Q: What does r2SCAN+rVV10 give for the point defect O$_{P}$ (site 1 of 4) in Cu$_4$SnP$_{10}$ in R3m (1/20 substitution) (remark: doubtful: it includes the strain energy of another functional's geometry)?
A: The substitution energy is -0.2 eV.

Q: What does PBEsol give for Ba2Pb2Zr3NbO12 in I4mm (remark: doubtful: the cell and its end members may not have kept one structure)?
A: The enthalpy of mixing ΔH$_{mix}$ from the P4/mmm end members BaPbNb$_2$O$_6$ and BaPbZr$_2$O$_6$ is 14.93 meV atom⁻¹.

Task: estimate the PBE+D3(BJ) result for a sheet of 1T-SnSe2 in P-3m1 (3 layers).
Answer: CBM depth below vacuum 5.2 eV
Experimentally, SnSe2 (P-3m1) has an electron affinity of 5.18 eV (n-type).

Q: What does PBE give for Ti$_3$SnO$_8$ in R$\bar{3}$?
A: The V/N is 10 Å³/atom.

Q: What does PBEsol give for Pt$_5$AlP in P4/mmm?
A: The lattice constant a is 3.901 Å and the lattice parameter c is 6.793 Å.
Experiment gives it a = 3.896, c = 6.818 Å (tetragonal).

Task: estimate the PBEsol+U result for rutile vanadium dioxide(100) in P4$_2$/mnm (film thickness 11.5 Å).
Answer: electronic density of states near the Fermi level (within about 0.2 eV) 0.197 states/eV per atom, electron spin polarization in an energy window around E$_F$ 100 % and maximum spin magnetic moment on a single atom 1.405 μ_B

Task: estimate the r²SCAN result for the (110) surface of W2Cr5 in C2/m (8.0 Å film) (remark: doubtful).
Answer: electronic density of states near the Fermi level (within about 0.2 eV) 0.953 states/eV per atom

Task: estimate the MACE-MPA-0 (machine-learned potential) result for FePt$_2$Ni in C2/m.
Answer: V/N 14 Å³/atom

Task: estimate the PBE result for Zr$_3$Ga$_2$(100) in P4/mbm (film thickness 10.9 Å).
Answer: E$_{vac}$ − E$_F$ 3.7 eV

Task: estimate the r²SCAN result for N substituting for O (next to 2 Cr and 2 Mn) in Mn2CrO4 in C2/c (1 in 16).
Answer: net spin magnetisation per cell 6.998 μ_B and maximum spin magnetic moment on a single atom 4.372 μ_B

Task: estimate the r2SCAN+rVV10 result for InGa$_2$Al$_3$N$_6$ in P3m1.
Answer: theoretical width of the largest electronic gap close to E$_F$ 1.357 eV and theoretical ε(lowest unoccupied) − ε(highest occupied) 1.357 eV

Q: What does PBE give for molybdenum mononitride in P6$_3$/mmc?
A: The lattice constant a is 2.857 Å, the lattice parameter c is 11.40 Å, the density is 9.066 g/cm3, the average nearest-neighbor distance is 2.164 Å and the shortest interatomic distance d$_{min}$ is 2.147 Å.
Experiment gives MoN (hexagonal) a density of 9.2 g/cm³ (298 K).